Simulation summary

1. Ir(cyclo[CCH2CH2CHCHCH2CH2CH])(MeCp) adsorbed on Ir(211): optB88-vdW//rev-vdW-DF2 (remark: the same calculation in rev-vdW-DF2 missed its lab check; some starts fell apart, so it may be short-lived) E_form (ref. Ir(s), CH₄(g), H₂(g)) 9.93 eV
2. Mo(321) with adsorbed CH₃CCHC(C)O: RPBE//rev-vdW-DF2 (remark: the same calculation in rev-vdW-DF2 missed its lab check) E_form (ref. CH₄(g), H₂O(g), H₂(g)) 5.29 eV
3. low-density amorphous InGaZnO₄ (4.75 g/cm³) with one O atom replaced by F, O site with nearest neighbors before doping at 1.84 and 2.02 Å (Ga), 2.25 Å (In) and 2.35 Å (Zn), EC − EF = 0, energies referred to ½F₂ and ½O₂: HISS (remark: a learned potential made the glass; not checked against measurements; one site in one model) ΔEf (charge +1) -0.36 eV
4. O adatom on Al-terminated Al₃Ti(110): RPBE//rev-vdW-DF2 (remark: the same calculation in rev-vdW-DF2 missed its lab check) formation energy referenced to gas-phase H₂O and H₂ -1.38 eV
5. Ru(101̄1) with adsorbed CNH: rev-vdW-DF2 (remark: this method missed its lab check) E_form (ref. CH₄(g), NH₃(g), H₂(g)) 0.71 eV
6. O interstitial in amorphous In-Ga-Zn-O (In:Ga:Zn = 2:1:1), peroxide site, bond lengths at q = 0: O–In 2.12 and 2.22 Å on one end, O–Zn 2.01 Å and O–In 2.16 Å on the other, EF = EC, μ_O = ½E(O₂): r²SCAN (remark: a learned potential made the glass; not checked against measurements, and a related check on crystals missed; a single hole may be bound too weakly; one site in one model) ΔEf (charge -1) 0.61 eV
7. Mo(N(CH3)2)2 adsorbed on Si-terminated tetragonal MoSi2(112) precovered with 14.5 Si per nm², 1.65 nm² cell: r²SCAN+rVV10//rev-vdW-DF2 (remark: the same calculation in rev-vdW-DF2 missed its lab check on clean surfaces; the surface itself rearranges; the search may have missed a lower arrangement of the layer) ΔEf [Mo(s), CH₄(g), NH₃(g), H₂(g) reference] 3.25 eV
8. Rh(111) with adsorbed CH₂CHCHCHO: RPBE//rev-vdW-DF2 (remark: the same calculation in rev-vdW-DF2 missed its lab check) E_form (ref. CH₄(g), H₂O(g), H₂(g)) 5.15 eV
9. CH₃CCH₂/C49-TiSi₂(021) (Si-terminated, a < c < b): r²SCAN+rVV10//rev-vdW-DF2 (remark: the same calculation in rev-vdW-DF2 missed its lab check) formation energy referenced to gas-phase CH₄ and H₂ 2.51 eV
10. O-site F dopant in amorphous InGaZnO (In/Ga/Zn = 5/1/6), O site, originally CN = 3 with r(O–In) = 2.14, 2.20, 2.21 Å, EC − EF = 0, w.r.t. ½F₂ and ½O₂: HSE (remark: a learned potential made the glass; not checked against measurements; one site in one model; includes a lasting rearrangement of the glass) ΔEf (charge -1) -0.07 eV
11. interstitial F in amorphous In-Zn-O with an In/Zn atomic ratio of 5/1, site where it relaxes to a fluoride ion in the -1 charge state, d(F–In) = 2.17 Å, d(F–Zn) = 2.27, 2.35 Å, EF = EC, μ_F = ½E(F₂): HSE (remark: a learned potential made the glass; not checked against measurements; one site in one model) ΔEf (charge -1) -2.38 eV
12. Si(CH₃)₂(OC(CH₃)(CHC(CH₃)(O))) adsorbed on the Ni(111) surface: r²SCAN+rVV10//rev-vdW-DF2 (remark: the same calculation in rev-vdW-DF2 missed its lab check) formation energy w.r.t. CH₄(g) + H₂O(g) + SiH₄(g) + H₂(g) 3.48 eV